Simulation summary

According to harmonic transition-state theory on r²SCAN+rVV10//rev-vdW-DF2, the reaction Rh(CH2CHCHCH2)(Cp)* → Rh(CH2CHCCH2)(Cp)* + H* on Rh(111) precovered with 10.2 O per nm² (1.57 nm² cell) (remark: the same calculation in rev-vdW-DF2 missed its lab check on clean surfaces' barriers; any barrier to entering the layer is left out; the slab's lower magnetic state isn't used; may be too fast, as any rise to the separated fragments isn't counted) has a log10 of the reactive sticking probability at 300 °C, assuming no blocking by the layer of 0.0.